Calculated properties

alpha-tantalum hemicarbide, neutral Ta vacancy, 27-atom cell, C-rich; PET-OMat-S (machine-learned potential); defect formation enthalpy ΔH_f: 3.27 eV
ordered In₀.₅Ga₀.₅P (space group No. 156), neutral Ga-on-In antisite, 36-atom cell, from the pure elements; DFT-PBEsol; defect formation enthalpy ΔH_f: -0.49 eV
platinum diselenide (PtSe₂), neutral Pt vacancy in a sheet, 36-atom cell, Se-rich; DFT-PBE; defect formation enthalpy ΔH_f: 2.10 eV
MoAsI (space group No. 186), neutral I-on-As antisite, 24-atom cell, from the pure elements; rev-vdW-DF2; defect formation enthalpy ΔH_f: 0.18 eV
ordered Ge₀.₉Si₀.₁ (space group No. 160), neutral Ge vacancy (site 5 of 9), 30-atom cell, Si-rich; PET-MAD-S 1.6 (machine-learned potential); defect formation enthalpy ΔH_f: 2.61 eV
In₃Ga₃As₅Sb (space group No. 156), neutral Sb-on-Ga antisite (site 1 of 3), 48-atom cell, from the pure elements; r2SCAN+D4 (remark: doubtful: it includes the strain energy of another functional's geometry); defect formation enthalpy ΔH_f: 1.85 eV
ordered Sn₀.₃₇₅Ge₀.₆₂₅ (space group No. 215), neutral Sn-on-Ge antisite (next to 1 Ge and 3 Sn), 32-atom cell, Ge-rich; PET-OMAD-S (machine-learned potential); defect formation enthalpy ΔH_f: -0.02 eV
Pb2SSe (space group Pmmm), neutral Se vacancy, under +0.75% of biaxial strain in the (100) plane ({110} on the underlying cubic axes), 32-atom cell, from the pure elements; DFT-PBE; defect formation enthalpy ΔH_f: 2.02 eV
Ga2AlP2As (space group P3m1), neutral As vacancy, 24-atom cell, from the pure elements; PET-OMAD-S+D3(BJ) (machine-learned potential); defect formation enthalpy ΔH_f: 2.96 eV
InBPSb (space group R3m), neutral P vacancy, 28-atom cell, from the pure elements; DFT-r2SCAN; defect formation enthalpy ΔH_f: 1.91 eV
half-Heusler TiPtGe (space group F-43m), neutral Ge-on-Pt antisite, 24-atom cell, from the pure elements; LAK (remark: doubtful: it includes the strain energy of another functional's geometry); defect formation enthalpy ΔH_f: 5.37 eV
ordered Sc₀.₆Al₀.₄N (space group No. 12), neutral Al-on-Sc antisite (site 1 of 2), 30-atom cell, from the pure elements; DFT-PBE (remark: doubtful: it includes the strain energy of another functional's geometry); defect formation enthalpy ΔH_f: 1.52 eV